Simulation summary

PBE predicts that orthorhombic ordered WSi1.5Ge0.5(0 1 0) (Amm2) (9.2 Å slab) has an E_vac − E_F of 4.4 eV.
HSE06 gives the (11-20) surface of Sn2SSe (R-3m) (8.3 Å film) a calculated minimum direct energy gap of 1.316 eV.
HSE06@PBE gives trigonal GaAl2P3(11-20) (P3m1) (3.8 Å slab) an E_vac − E_CBM of 3.5 eV.
PET-OMAD-S+D3(BJ) (machine-learned potential) predicts that monoclinic ordered Cd0.5Zn0.5Cl2 (C2/m) has a Voigt–Reuss–Hill shear modulus of 13.78 GPa and an aggregate Young's modulus Y (VRH) of 35.56 GPa.
r2SCAN predicts that As_Se in monoclinic CaY2Te2Se2 (P2/m) (1 of 8 replaced) (remark: doubtful: it includes the strain energy of another functional's geometry) has a substitutional energy of 2.6 eV.
PBEsol gives tetragonal ordered Cd0.2Zn0.8Se(1 0 0) (I-4m2) (8.1 Å slab) an E_vac − E_CBM of 4.0 eV.
LDA (VWN) predicts that tetragonal ordered Hf0.5Zr0.5N(1 1 0) (P4/mmm) (9.1 Å slab) has a density of electronic states g(E) within roughly 0.2 eV on either side of the Fermi level of 0.417 states/eV per atom.
SCAN predicts that orthorhombic Ga2AlP3(1 0 0) (Imm2) (3.9 Å slab) has a calculated minimum direct energy gap of 2.474 eV.
PBE gives Ge_Sb in pyrite-type AuSb2 (1 of 16 replaced) a unit-cell parameter a of 6.744 Å, a mean dopant-site bond length (CN = 4) of 2.717 Å and a volume change per atom of -1.438 %.
LDA gives K_Cs in cubic CsRbNaScF6 (F-43m) (1 of 4 replaced) a calculated largest gap near E_F of 6.922 eV and a calculated HOMO-LUMO energy gap ΔE_HL of 6.922 eV.
PBEsol gives orthorhombic BaPbSn2O6 (Amm2) a unit-cell parameter a of 8.205 Å, a b-axis length of 5.802 Å and a c-axis length of 5.839 Å.
PBEsol gives the (100) surface of AgCuNiSn (Pmn21) (4.3 Å film) a surface formation energy of 1.1 J m⁻².
r2SCAN gives MgGdGa (P-62m) a net magnetic moment μ of 2.4 μ_B/atom.
LDA predicts that Bi2SbGaTe6 (Cm) (remark: doubtful) has a density of electronic states g(E) within roughly 0.2 eV on either side of the Fermi level of 0.148 states/eV per atom.
PBEsol gives hexagonal TaSiC2(10-10) (P63mc) (8.3 Å slab) a surface formation energy of 1.8 J m⁻².
PBEsol predicts that the (010) surface of alpha-HGaO2 (Pnma) (7.4 Å film) has an ionization potential (IP) of 6.7 eV.